DFT results

one HF molecule on free-standing monolayer 1H-MoS2 with two S vacancies, one in each face at the closest possible separation by HSE06-D3(BJ) on r²SCAN+rVV10 geometries (remark: r2SCAN+rVV10 missed its lab check on the few such cases measured; one such state, which may not be the lowest) -> energy of the dissociated, chemisorbed fragments relative to the free molecule -1.58 eV
one HCl molecule on free-standing monolayer h-BN with a triangular 16-atom hole (ten B and six N) whose 12 rim atoms are replaced by O, relaxed defect with distinct sides, one designated upper by r²SCAN+rVV10 (remark: r2SCAN+rVV10 missed its lab check on the few such cases measured; only a gas that has settled in a well meets a barrier) -> transition-state energy ETS for crossing the membrane, relative to the free gas -0.212 eV
one Ar atom on free-standing monolayer 1H-MoSe2 with O in place of one Se of the upper face by HSE06-D3(BJ) on r²SCAN+rVV10 geometries (remark: r2SCAN+rVV10 missed its lab check on the few such cases measured; bonds of the sheet break open; new bonds form within the sheet; partly strain, at r2SCAN+rVV10's lattice constant) -> transition-state energy ETS for crossing the membrane, relative to the free gas 8.04 eV
one Ne atom on free-standing graphene with a four-atom hole (one C and its three neighbours) by rev-vdW-DF2 on r²SCAN+rVV10 geometries (remark: r2SCAN+rVV10 missed its lab check on the few such cases measured; partly strain, at r2SCAN+rVV10's lattice constant) -> transition-state energy ETS for crossing the membrane, relative to the free gas 1.65 eV, energy barrier Eb for crossing the membrane from the physisorption well 1.69 eV
one H2 molecule on free-standing graphene with a divacancy rebuilt as three pentagons and three heptagons by r²SCAN+rVV10 (remark: r2SCAN+rVV10 missed its lab check on the few such cases measured; one such state, which may not be the lowest) -> energy of the dissociated, chemisorbed fragments relative to the free molecule -0.31 eV